Ru4Os5Ga3Al3Si9 (space group P-1) was studied in PBEsol, where its energy relative to the most stable decomposition products equals 6 meV per atom.
Within r²SCAN, VPt<sub>3</sub> (space group #194) is found to have an energy relative to the most stable decomposition products of 25 meV per atom and a density of states at the Fermi energy of 1.14 per eV per atom.
Within HSE06, ZnSnN<sub>2</sub> (zinc tin nitride) (space group #26) (remark: with spin-orbit coupling) is found to have an energy relative to the most stable decomposition products of 32 meV per atom.
Within r2SCAN+rVV10, Mn<sub>2</sub>ZnAl<sub>6</sub>Sb<sub>6</sub>Te<sub>3</sub> (space group #146) is found to have an energy relative to the most stable decomposition products of 29 meV per atom.